DFT results

| Formula | Symmetry | Functional | Calculated band-gap energy [eV] |
|---|---|---|---|
| tetragonal BiSnW11Ta8 | P4mm | r²SCAN | 0.00 |